Computed values

When the (110) facet of Sc₅CoAg₄ (P4/mmm) (9.2 Å film) is calculated with r2SCAN meta-GGA, the mean distance to the closest neighbouring atom is 2.781 angstrom, the z_max − z_min of the slab's atomic positions is 7.437 angstrom and the shortest interatomic distance is 2.545 angstrom. When the (100) facet of KAgSe (P4/nmm) (8.9 Å film) is calculated with HSE06 hybrid DFT, the mean distance to the closest neighbouring atom is 2.859 angstrom, the z_max − z_min of the slab's atomic positions is 6.951 angstrom and the shortest interatomic distance is 2.613 angstrom. When the (110) facet of MoPt₃ (Pmmm) (9.0 Å film) is calculated with r2SCAN meta-GGA, the mean distance to the closest neighbouring atom is 2.659 angstrom, the z_max − z_min of the slab's atomic positions is 6.858 angstrom and the shortest interatomic distance is 2.546 angstrom. We ran r2SCAN meta-GGA on the (100) facet of TiAg₄ (I4/m) (16.1 Å film) and found that its mean distance to the closest neighbouring atom is 2.821 angstrom, its z_max − z_min of the slab's atomic positions is 15.45 angstrom and its shortest interatomic distance is 2.789 angstrom.